Simulation summary

We ran TASK on r2SCAN geometries on Ge (Fd-3m) with P on 0.781% of the Ge sites (3.4×10²⁰ cm⁻³) (periodic array of neutral dopants, at the undoped r2SCAN lattice, no spin-orbit coupling, conduction band edge taken at L) (remark: not checked against measurements; the sampled k-points may miss some valleys) and found that its Fermi level above the conduction band edge (undoped host with as many electrons in jellium) is 0.276 eV.

We ran r2SCAN meta-GGA on Sn on In's site next to interstitial O in bixbyite In2O3 in Ia-3 (charge +1, on the In site with 6 O at 2.13 to 2.23 Å) and found that its Bader charge of In (one atom 3.2 Å from the defect's centre) is 1.98 e, its Bader charge of In (one atom 3.3 Å from the defect's centre) is 1.94 e, its Bader charge of In (one atom 3.4 Å from the defect's centre) is 1.94 e, its Bader charge of O (one atom 3.4 Å from the defect's centre) is -1.27 e, its Bader charge of In (one atom 3.5 Å from the defect's centre) is 1.94 e and its Bader charge of O (mean over 2 atoms 3.7 Å from the defect's centre) is -1.28 e.

When an In atom (bonded to 5 O; 3.01 Å from the defect) at interstitial H (charge -1; as a hydroxyl; nearest metals In at 2.5 Å, In at 2.7 Å, Ga at 2.9 Å, In at 3.0 Å and Ga at 3.0 Å) in reduced-density amorphous InGaZnO4 (ρ = 5.53 g cm⁻³) is calculated with r2SCAN meta-GGA (remark: not checked against measurements; a learned potential made the glass; it may ionize in a larger cell; metals trap two of the electrons, and in HSE06 such forms are almost never as stable as charge +1; without the cell's charged background, about 0.2 eV higher per unit of positive charge; with the core hole its sign may differ), the initial-state In 1s binding-energy shift (relative to its element's mean in the defect-free film) is 0.01 eV and the initial-state In 1s binding-energy shift (relative to the same atom without the defect) is 0.00 eV.

When a free-standing (100) slab of tetragonal (P42/nmc) ZrO2 with 8 cation layers (hkl in the 3.6 × 3.6 × 5.2 Å cell setting, O → 2 F substitution at a coverage of 3 per 37 Å² on each surface) is calculated with r2SCAN on r2SCAN+rVV10 geometries (remark: not checked against measurements; it may have no barrier to the lower form; rough, as the bare film leaves this phase; only metastable), the energy change from the bare film (per O replaced by 2 F, taking up HF and giving off H2O, negative if favorable) is -1.767 eV.

We ran PBE0-D3(BJ)//ωB97M-V on the gas-phase reaction IrCp(cod) + NH3 → Ir(NH2)(cod) + CpH (cod: 1,5-cyclooctadiene) (remark: not checked against measurements; the saddle lies below the separated products; the barrier from the reactants' complex may be much higher) and found that its activation enthalpy at 298 K (one step, from separated reactants) is 127.4 kJ/mol.

When a C atom (bonded to N and 2 C; 2.1 Å above the adsorbate-free surface's top heavy atom) of intact adsorbed benzotriazole on Ru(0001), with a quarter layer of O in hcp hollows (2×2) (coverage 0.99 per nm²) is calculated with r2SCAN ΔSCF on r2SCAN+rVV10 geometries (remark: not checked against measurements), the core-level C 1s binding-energy shift (relative to C bonded to N and 2 C in gaseous benzotriazole, 1.38, 1.40 and 1.41 Å from its heavy neighbours, after adding the adsorbate-free surface's work function) is -0.59 eV, the initial-state part of the C 1s shift (relative to C bonded to N and 2 C in gaseous benzotriazole, 1.38, 1.40 and 1.41 Å from its heavy neighbours, after adding the adsorbate-free surface's work function) is 1.87 eV and the final-state (screening) part of the C 1s shift (relative to C bonded to N and 2 C in gaseous benzotriazole, 1.38, 1.40 and 1.41 Å from its heavy neighbours, after adding the adsorbate-free surface's work function) is -2.46 eV.

We ran r2SCAN meta-GGA on S substituting for Al at the Σ7 (321)[-111] symmetric tilt grain boundary in CsCl-type RuAl (substituting for Al 1.3 Å from the boundary plane, one solute atom per 1.00 nm²) (remark: not checked against measurements) and found that its segregation energy from a substitutional site in bulk RuAl (negative if bound) is -0.38 eV.

We ran DD-PBE0 on HSE06 geometries on interstitial titanium in 4H-silicon carbide in P63mc (4H polytype, charge +3, spin 1/2, about Cs symmetry, nucleus: Si with 4 C at 1.77 to 2.04 Å and 1 Ti at 2.31 Å, 2.31 Å from the atom with the most spin, mean of 2 alike) and found that its net spin on the atom (in its Voronoi cell) is 0.013 electrons.

When the aqueous cleavage of the Hf-O bond of Hf(OH)3-OZr(OH)3 (a cluster model of doped or mixed HfO2) by H2O2 (keeping its O-O bond) (microsolvated by 3 extra waters, 1 mol/L etchant, metal binds the entering ligand first) is calculated with PBE0-D3(BJ)/SMD//B3LYP-D4 (remark: this method missed its lab check; the change with temperature is unreliable; the metal has fewer neighbors than in many solids, so may react far more easily than its film; the metal may hold too few waters; ωB97M-V's barriers on metals are below measured ones; forms with a further bridge, which can be much lower, were left out), the log10 of the Eyring rate per bond in s⁻¹ (80 °C, 1 mol/L of etchant) is 5.3.

When tungsten incorporated on the antimony sublattice in rhombohedral antimony telluride in R-3m (atoms exchanged with reservoirs of the pure elements) is calculated with HSE06 hybrid DFT (remark: an unsure finite-size correction; a hybrid suits this metal reservoir poorly; not checked against measurements), the formation energy with Fermi level in mid gap is 1.20 eV, the most stable charge with Fermi level in mid gap is 0.00 e and the formation energy with Fermi level at valence band top (charge 0) is 1.20 eV.

When a complex of nitrogen at a substitutional site and boron at a substitutional site in diamond cubic silicon (charge -1, spin 1/2, about C3v symmetry, nucleus: Si with 4 Si at 2.36 to 2.39 Å, 8.16 Å from the atom with the most spin, mean of 6 alike) is calculated with DD-PBE0 on HSE06 geometries (remark: sensitive to the k-mesh; rough, as it's sensitive to the k-mesh; the isotropic part lacks core polarization), the isotropic ²⁹Si hyperfine coupling a is -7.19 MHz and the axial ²⁹Si hyperfine coupling b (A∥ = a + 2b) is -0.13 MHz.

When sodium incorporated on the aluminum sublattice in wurtzite aluminum nitride in P63mc (at the chemical-potential limit giving the lowest formation energy, Δμ(Na) = 0 eV, Δμ(Al) = -2.23 eV (elemental references)) is calculated with r2SCAN with HSE06 band edges + a polaron self-interaction correction (remark: not converged with the cell's size; not checked against measurements), the formation energy with Fermi level at valence band top (charge -1) is 6.66 eV.